Compound	Space group	Case	Functional	Remark	Result
α-lanthanum(III) sulfide	-	-	r2SCAN+rVV10	-	hydrogenic donor ionization energy ED 23.6 meV; hydrogenic donor radius 16.33 Å; total (electronic + ionic) dielectric constant ε0 for screening of a point charge 18.5
(100) Ga3Zr2 surface	Fdd2	-	BEEF-vdW, on RPBE's structures	-	BEEF-vdW hydrogen adsorption energy E_ads -0.49 eV
SnGeO4	Cmmm	H_i defect	r2SCAN, against HSE06's band edges	-	formation energy of H_i⁺ at the VBM relative to H2 gas -1.83 eV
Cu2Pt	I41/amd	-	r2SCAN+rVV10	-	compression modulus 208 GPa
ZnPdEr	P-62m	-	r²SCAN	-	theoretical density 9.94 g/cm3; decomposition energy (negative if stable) 14 meV atom⁻¹; DOS at the Fermi level 0.69 per eV per atom
(213) GaNbRh2 surface	I4/mmm	-	r²SCAN	-	E_surf 2.22 J/m²
(332) Y4As3 surface	I-43d	-	r2SCAN+D4	-	E_surf 1.23 J/m²
Ge3Te4	P212121	-	HSE06	-	computed minimum direct band gap 0.70 eV
(20-1) Y6C2N surface	C2/m	-	LDA	-	WF 4.03 eV
PdSr2Ge	Amm2	-	r2SCAN+rVV10	-	theoretical density 5.16 g/cm3; decomposition energy (negative if stable) 61 meV atom⁻¹; atomisation energy per atom 3.76 eV/atom; DOS at the Fermi level 0.52 per eV per atom
Mn15Ni16Pd	Fm-3m	-	r²SCAN	-	shear modulus 78 GPa; Young's modulus 201 GPa
(201) Zr4N5 surface	C2/m	-	r²SCAN	-	WF 3.17 eV
Ga3LaCaO7	P21	element: O, face: (1 0 0)	r²SCAN	-	surface oxygen vacancy formation energy 3.00 eV
(001) Ruddlesden-Popper Fe2Sr3O6 surface	-	-	r2SCAN+U	-	E_surf 0.75 J/m²
PuMgO4	Cmmm	-	r²SCAN	-	maximum on-site magnetic moment 1.95 μB; magnetisation μ0M 0.00 T; ferromagnetic stabilization energy relative to the lowest competing magnetic order -3 meV per magnetic atom
Rh3Ca2As3	Immm	-	r²SCAN	-	theoretical density 6.80 g/cm3; decomposition energy (negative if stable) 43 meV atom⁻¹; atomisation energy per atom 4.54 eV/atom; DOS at the Fermi level 0.33 per eV per atom
(112) Fe2LuBC surface	Cmcm	-	r²SCAN	-	WF 3.92 eV
Sc5In	Cmmm	-	r²SCAN	-	theoretical density 3.94 g/cm3; decomposition energy (negative if stable) 43 meV atom⁻¹; atomisation energy per atom 3.97 eV/atom; DOS at the Fermi level 0.56 per eV per atom
Pb3ZrTi2O9	Pmm2	-	HSE06	-	cell volume per atom 13.8 Å³ per atom
ZrCuAgTe3	C2/m	-	r2SCAN+rVV10	-	shear modulus 22 GPa; Young's modulus 56 GPa
γ-C2S	Pnma	-	HSE06	-	electron complexity factor (HSE06) 1; HSE06 electron effective mass along the lightest direction 0.54 m0; effective mass m* of electrons along the axis of largest mass from the HSE06 hybrid functional 0.62 m0; smallest HSE06 direct gap between the first and second conduction bands near the band edge 0.94 eV; assured Fermi surface complexity factor for electrons from HSE06 1; assured m*_DOS,e (HSE06) 0.55 m0
Hg2MnTh6	P-62m	-	r²SCAN	-	cell volume per atom 28.1 Å³ per atom
(20-1) Li2SbF5 surface	Cm	-	r²SCAN	may be polar	E_surf 0.75 J/m²
ZrAl31Bi16Sb16	C2	-	r2SCAN+rVV10	-	E_f -0.09 eV/atom